formula	space group	case	method	result
AlTaO₄ (aluminum tantalate)	C2/m, monoclinic	(110) slab	r2SCAN meta-GGA	E_surf 1.1 J/m2
Ti3MoAl2	P-3m1	-	r2SCAN meta-GGA	photon-energy span of the hyperbolic band 0.00 eV; CIELAB chroma C*ab 1; L* colour parameter 80.8; a* -1; color coordinate b* 0.0; smallest eigenvalue of the plasma frequency tensor 1.70 eV
SrTi5O11	Pnma	-	r2SCAN meta-GGA	bulk modulus B0 179 GPa
wurtzite-derived Zn₂PN₃	-	-	r2SCAN meta-GGA	ρ 5.39 g/cm3; energy relative to competing phases -202 meV atom⁻¹; energy of cohesion 3.98 eV per atom